Calculated properties

rVV10 run on PbGeI4 (space group #12) finished: modulus of rigidity (Hill average) = 8.06 GPa, E_Hill = 21.03 GPa, νH = 0.305
MACE-MPA-0 (machine-learned potential) run on CoCdMgAs2O8 (space group #1) finished: modulus of rigidity (Hill average) = 29.88 GPa, E_Hill = 77.75 GPa, frequency of the highest optical mode at Γ in the computed cell = 846.9 cm-1, νH = 0.301, vL (polycrystal) = 4.843 km s⁻¹, speed of sound (shear waves, polycrystal) = 2.584 km s⁻¹
MACE-MPA-0 (machine-learned potential) run on MgAs2 (space group Pna21) finished: modulus of rigidity (Hill average) = 14.39 GPa, E_Hill = 39.50 GPa, frequency of the highest optical mode at Γ in the computed cell = 282.1 cm-1, νH = 0.373, vL (polycrystal) = 4.507 km s⁻¹, speed of sound (shear waves, polycrystal) = 2.028 km s⁻¹
PET-MAD-S 1.6 (machine-learned potential) run on PtSrPoO6 (space group #149) finished: modulus of rigidity (Hill average) = 42.54 GPa, E_Hill = 111.4 GPa, elastic modulus C11 = 204.1 GPa, elastic modulus C12 = 109.8 GPa, elastic modulus C13 = 58.78 GPa, elastic modulus C33 = 100.3 GPa
Stillinger-Weber (force field) run on Cd5ZnS2SeTe3 (space group #8) finished: modulus of rigidity (Hill average) = 26.54 GPa, E_Hill = 68.11 GPa, frequency of the highest optical mode at Γ in the computed cell = 395.4 cm-1, mixing energy relative to Cd6S2SeTe3 and Zn6S2SeTe3 in the Cm structure = 1.708 meV per atom, νH = 0.283, vL (polycrystal) = 3.973 km s⁻¹
PET-OMat-S (machine-learned potential) run on La8As3NS3 (space group #166) finished: modulus of rigidity (Hill average) = 35.79 GPa, E_Hill = 90.27 GPa, elastic modulus C11 = 110.4 GPa, elastic modulus C12 = 32.94 GPa, elastic modulus C13 = 46.49 GPa, elastic modulus C33 = 94.08 GPa
SevenNet-l3i5 (machine-learned potential) run on Ga3Ni4Mg (space group #166) finished: modulus of rigidity (Hill average) = 18.16 GPa, E_Hill = 52.18 GPa, elastic modulus C11 = 191.1 GPa, elastic modulus C12 = 121.6 GPa, elastic modulus C13 = 101.1 GPa, elastic modulus C33 = 204.7 GPa
PET-OMat-S (machine-learned potential) run on Pt2Rh5 (space group #139) finished: modulus of rigidity (Hill average) = 110.6 GPa, E_Hill = 288.3 GPa, elastic modulus C11 = 427.8 GPa, elastic modulus C12 = 127.8 GPa, elastic modulus C13 = 182.6 GPa, elastic modulus C33 = 360.0 GPa
HSE06 hybrid DFT run on Ni4ZrTiHfSi4 (space group #44) finished: modulus of rigidity (Hill average) = 119.5 GPa, E_Hill = 295.4 GPa, frequency of the highest optical mode at Γ in the computed cell = 440.5 cm-1, mixing energy relative to Hf2ZrNi4Si4 and Ti2ZrNi4Si4 in the Immm structure = 5.233 meV per atom, νH = 0.236, vL (polycrystal) = 6.825 km s⁻¹
PET-OMAD-S (machine-learned potential) run on Sb4In2Se3S5Cl2 (space group #1) finished: modulus of rigidity (Hill average) = 25.61 GPa, E_Hill = 64.49 GPa, frequency of the highest optical mode at Γ in the computed cell = 278.1 cm-1, mixing energy relative to Sb2InSe4Cl and Sb2InS4Cl in the C2/m structure = 7.670 meV per atom, νH = 0.259, vL (polycrystal) = 3.829 km s⁻¹
SG4 run on FeMgRb2H6 (space group #164) finished: modulus of rigidity (Hill average) = 13.71 GPa, E_Hill = 33.91 GPa, elastic modulus C11 = 37.01 GPa, elastic modulus C12 = 12.66 GPa, elastic modulus C13 = -1.72 GPa, elastic modulus C33 = 114.6 GPa
DFT (PBEsol) run on ordered Ga0.625Al0.375As0.5Sb0.5 (space group #8) finished: modulus of rigidity (Hill average) = 34.09 GPa, E_Hill = 85.88 GPa, νH = 0.260, empirically predicted hardness HV = 5.148 GPa